Calculations on a slab model of the (110) surface of intermetallic BaGa2Al4 (about 9 Å thick (on the ordered crystal's own axes), with Si for the outermost Ga) with MS-B86bl (remark: doubtful) yield a DOS near E_F (about ±0.2 eV) of 0.240 states/eV per atom.
Calculations on intermetallic Zr2PtGa2 in P4/mbm, No. 127 with r2SCAN yield a DOS near E_F (about ±0.2 eV) of 0.310 states/eV per atom.
With r2SCAN, we obtain for the (110) surface of Ni3Cu in P4/mmm (8.7 Å film) a DOS near E_F (about ±0.2 eV) of 1.102 states/eV per atom, a spin polarization P close to the Fermi level of -75.41 % and a max. atomic spin moment m_s of 0.868 μB.
With PBEsol, we obtain for an intermetallic Ti3Nb2Ru5(110) slab in P4/mmm, No. 123 (8.7 Å film) a DOS near E_F (about ±0.2 eV) of 0.742 states/eV per atom.